Calculated properties

Zr2PdAu3Al2 [P3m1] by r2SCAN -> calculated band gap 0.00 eV
tetragonal GaMoO4 [I41md] by GW (G0W0 from r2SCAN) -> calculated band gap 1.90 eV
monoclinic MgMn2Fe2(PO4)4 [Pm] by HSE06 -> calculated band gap 1.53 eV
tetragonal MgPd14Bi [P4/mmm] by r2SCAN -> calculated band gap 0.00 eV